Computed values

orthorhombic ordered Sc0.5In0.5N (Pmmn), at 4 GPa
functional: DFT (r2SCAN)
lowest optical phonon at the zone centre (negative if imaginary): 122.1 cm⁻¹
mean lattice thermal conductivity at 300 K: 15.68 W/(m K)
mean lattice thermal conductivity at 300 K with a single isotope of each element: 15.69 W/(m K)

HfVI6 (P-31m)
functional: PET-OMat-S+D3(BJ) (machine-learned potential)
remark: not the ground state
volume: 35.7 Å³ per atom

KLaO2 (P63/mmc)
functional: SevenNet-l3i5 (machine-learned potential)
shear modulus (Hill average): 31.09 GPa
Young's modulus (Hill average): 80.81 GPa
elastic constant C11: 150.0 GPa
elastic constant C12: 57.76 GPa
elastic constant C13: 27.52 GPa
elastic constant C33: 100.8 GPa

tetragonal CeMgSn (I4/mmm), +2% biaxial strain in the (100) plane
functional: PET-OMat-S (machine-learned potential)
volume: 28.5 Å³ per atom